{"formula": "reaction AlCpI2* → AlI2* + (Cp)* on Al-terminated θ-CuAl2(001)", "xc": "r²SCAN+rVV10//rev-vdW-DF2", "remark": "the same calculation in rev-vdW-DF2 missed its lab check", "energy of the transition state relative to the gas-phase reactant [eV]": -1.45}
{"formula": "solid Zr(C13H15)(C7H7) (C13H15 has SMILES CC(C)(C)[c-]1ccc2ccccc21, C7H7 has SMILES C1=CC=C[CH-]C=C1)", "case": "molecular crystal, space group P21/c, 4 formula units per primitive cell", "xc": "PBE0-D4//rev-vdW-DF2", "remark": "the same calculation in rev-vdW-DF2 missed its lab check on differences between like compounds", "static sublimation energy (no vibrations) [kJ/mol]": 112.8, "sublimation enthalpy at 298 K (estimated as the static energy minus 2RT) [kJ/mol]": 107.9, "D4 dispersion part of the static sublimation energy [kJ/mol]": 119.7}
{"formula": "the gas-phase dissociative ionization e⁻ + CdO → Cd⁺ + O + 2 e⁻", "xc": "ωB97M-V//ωB97X-D3(BJ)", "remark": "not checked against measurements; spin-contaminated; the neutral has a lower form", "thermochemical threshold energy at 0 K [eV]": 9.63}
{"formula": "Mo(110) with adsorbed MoO2F", "xc": "detailed balance with unit sticking on rev-vdW-DF2", "remark": "this method missed its lab check on binding energies", "log10 of the desorption rate constant in s⁻¹ (200 °C)": -37.8, "log10 of the desorption rate constant in s⁻¹ (300 °C)": -28.0, "log10 of the desorption rate constant in s⁻¹ (400 °C)": -21.2}
{"formula": "cubic perovskite SrTiO3", "case": "Al-on-Ti substitution, atoms exchanged with reservoirs of the pure elements", "xc": "rev-vdW-DF2 with HSE06 band edges", "remark": "not checked against measurements", "formation energy with Fermi level in mid gap [eV]": 1.67, "most stable charge with Fermi level in mid gap [e]": -1}
{"formula": "Si0.5Ge0.5(100)-(2×1), with one Cl on each dimer atom", "case": "etch step (*Ge)SiCl3 → *GeCl + SiCl2(g) (SiCl2 leaving; once the site has reacted with 2 Cl2), at the Si that starts bonded to Cl at 2.07, Cl at 2.07, Cl at 2.08, Cl at 2.69 and Ge at 2.55 Å, whose 2.07 Å bond breaks, whose 2.55 Å bond breaks, 1.22 nm² cell", "xc": "HSE06-D3(BJ)//r²SCAN+rVV10", "remark": "not checked against measurements; includes the strain of a crowded layer; one random arrangement of the alloy; other bonds change too", "reaction energy (to the separated products, at the best site found) [eV]": 1.28}
{"formula": "zinc-blende-structured GaN with 2.08 compensating cation vacancies per 100 cation sites and 2.08 compensating N vacancies per 100 N sites", "case": "Ga47N47 cell at its equilibrium lattice parameters", "xc": "GGA-PBEsol", "lattice constant a [Å]": 4.495}
{"formula": "gaseous CH3I", "case": "name: iodomethane", "xc": "r²SCAN-D4//ωB97X-D3(BJ)", "remark": "this method's mean absolute error is over its lab check's limit", "vertical ionization energy [eV]": 9.38}
{"formula": "a C vacancy with 4 N in place of 4 Si beside it near the interface of SiO2 on the polar faces of 4H-SiC", "case": "3.8 Å into the 4H-SiC from interface 1, the Si face, (0001), of 4H-SiC against SiO2", "xc": "r²SCAN", "remark": "one site in one model; includes a wider rearrangement of the stack; the same calculation in HSE06 missed its lab check", "transition level above valence band of 4H-SiC (+3/+2) [eV]": 0.01, "transition level above valence band of 4H-SiC (+2/+1) [eV]": 0.56, "transition level above valence band of 4H-SiC (+1/0) [eV]": 1.53}
{"formula": "gas-phase dissociative electron attachment e⁻ + ScCl2(SMe) → ScCl2⁻ + SMe", "xc": "CCSD(T)//ωB97X-D3(BJ)", "remark": "not checked against measurements; spin-contaminated", "thermochemical threshold energy at 0 K [eV]": 2.26}
{"formula": "the aqueous cleavage of the Si-N bond of Si(OH)3-NHSiF3 (a cluster model of silicon nitride) by HF", "case": "3 further explicit waters, etchant at 1 mol/L, associative path", "xc": "PBE0-D3(BJ)/SMD//B3LYP-D4", "remark": "this method missed its lab check; the change with temperature is unreliable; ωB97M-V's Si-N barriers are far below those from measured etch rates", "log10 of the Eyring rate per bond in s⁻¹ (80 °C, 1 mol/L of etchant)": 2.5}
{"formula": "YPt2B", "sg": "P6222", "case": "cell and coordinates from the r²SCAN meta-GGA", "xc": "r²SCAN", "mean Fermi velocity [×10⁵ m/s]": 3.35}
{"formula": "isolated neutral Mn–Xe diatomic system", "case": "energetically most favorable electronic state identified", "xc": "scalar-relativistic r²SCAN", "highest occupied orbital energy (2.2 Å apart) [eV]": -3.61, "highest occupied orbital energy (2.4 Å apart) [eV]": -3.50, "highest occupied orbital energy (2.6 Å apart) [eV]": -3.57, "highest occupied orbital energy (2.8 Å apart) [eV]": -3.72, "highest occupied orbital energy (3 Å apart) [eV]": -3.89, "highest occupied orbital energy (3.25 Å apart) [eV]": -4.09}
{"formula": "amorphous InGaZnO4", "case": "O atom (bonded to 1 In and 3 Zn at 1.93 to 2.36 Å), defect-free, quenched sample 8", "xc": "r²SCAN", "remark": "such values missed their lab check; a learned potential made the glass", "quadrupole coupling C_Q of ¹⁷O [MHz]": 1.85, "field-gradient asymmetry η": 0.76}
{"formula": "hydroxylated α-Al2O3(0001), with 15.3 bridging OH per nm²", "case": "band of the bend of OH bonded to two Al and Hf (mixed with the bend of OH bonded to two Al; the 2nd highest in wavenumber of 3 such; 2 modes per cell) at the reacting site after the step O-H* + Hf(OMe)4 → O-Hf(OMe)3* + MeOH, 1.4 nm² cell", "xc": "rev-vdW-DF2", "remark": "such values missed their lab check in r2SCAN+rVV10; the product may have lower forms", "harmonic wavenumber (intensity-weighted mean) [cm-1]": 904}
{"formula": "clean (001) face of TiSi2 in the C54 structure", "case": "C atom (in C4F3; bonded to F and 2 C) of reacted hexafluorobutadiene (split into C4F3 (on Si and Ti) and 3 × F (on Ti)), surface coverage 0.64 nm⁻²", "xc": "PBEsol ΔSCF on r²SCAN+rVV10 geometries", "remark": "its lab check passed, but had no case like this; the thin slab distorts; the surface is metastable, as it has a lower form; other products may be lower", "core-level C 1s binding energy (from the Fermi level, calibrated to one measured line) [eV]": 286.16}
{"formula": "Sb_Mo defect 3.1 Å beneath the Si-terminated surface of tetragonal MoSi2(112)", "xc": "r²SCAN+rVV10 on rescaled rev-vdW-DF2 geometries", "remark": "the same calculation in rev-vdW-DF2 missed its lab check on pure metals; metastable, as a structure with a displaced host atom lies lower", "substitution energy (Sb taken from gaseous SbH3 minus 3/2 H2, Mo returned to solid Mo) [eV]": 3.76, "segregation energy (from the like site 5.0 Å deep, negative if this site is favored) [eV]": -1.06}
{"formula": "SiF2CH3 adsorbed on Si-terminated PtSi(011) (axes b < a < c)", "xc": "RPBE//rev-vdW-DF2", "remark": "the same calculation in rev-vdW-DF2 missed its lab check", "formation energy (against CH4(g), SiH4(g), HF(g) and H2(g)) [eV]": -2.49}
{"formula": "loss of one H atom from adsorbed BH3 to the Ru(0001) surface, leaving BH2* and H*, at a fluorine precoverage of 11.8 atoms per nm²", "case": "cell cross-section 1.02 nm^2", "xc": "optB88-vdW//rev-vdW-DF2", "remark": "the same calculation in rev-vdW-DF2 missed its lab check on clean surfaces' barriers; the barrier may be too high, as the path starts above the reactants' lowest state; any barrier to entering the layer is left out", "energy of the transition state relative to the gas-phase reactant [eV]": -0.05}
{"formula": "Si3Ge (space group P-4m2) with 12.5% of the Ge atoms replaced by Te (1.5×10²¹ cm⁻³)", "case": "ordered alloy supercell, periodic charge-neutral doping, pristine r2SCAN lattice constants, SOC not included", "xc": "HSE06 on r²SCAN geometries", "remark": "not checked against measurements", "energy of the conduction valley at 0.33 of the way from Γ to Z relative to the band edge (undoped host) [eV]": 0.180, "change on doping in the energy of the conduction valley at 0.33 of the way from Γ to Z relative to the band edge [eV]": 0.261}
{"formula": "vacant O site near the boundary between HfO2/SiO2 and a Si0.75Ge0.25(001) layer constrained to the in-plane Si lattice constant", "case": "0.7 Å into the amorphous SiO2 from interface 1, the upper (001) face of Si0.75Ge0.25 against SiO2, total charge +1, reaction: among the atoms of Si-H-Si, a step that breaks Si-H and forms Si-Si and O-H", "xc": "r²SCAN", "remark": "one path at one site in one model; a more direct path may be much lower; not checked against measurements", "forward barrier [eV]": 2.32}
{"formula": "m-HfO2", "case": "Ni-on-Hf substitution", "xc": "r²SCAN with HSE06 band edges", "remark": "such peaks were too low in GaN; this method missed its lab check on levels", "emission peak if radiative (electron capture at charge -1) [eV]": 2.79}
{"formula": "Ba/Ta co-substituted Hf0.5Zr0.5O2 (monoclinic, P21/c) with cation fractions of 6.25% and 12.5%, respectively", "case": "0 GPa, Hf13Zr13Ta4Ba2O64 quasirandom supercell, single configuration", "xc": "r²SCAN+rVV10", "remark": "not checked against measurements; the monoclinic phase is strongly distorted", "mean optical permittivity": 4.74}
{"formula": "aqueous conversion of [Hf(CH3O3S)(OH)3(H2O)2] (distorted octahedral, singlet, ligand bound by 1 sulfuryl O) to [Hf(CH3O3S)(OH)3(H2O)3] (capped octahedral, singlet, ligand bound by 1 sulfuryl O)", "case": "balanced by liquid water; ligand, in any protonation state: methanesulfonate", "xc": "PBE0-D3(BJ)/SMD//B3LYP-D4 with no outer waters", "remark": "not checked against measurements", "standard Gibbs energy change at 25 °C [kJ/mol]": 29.4}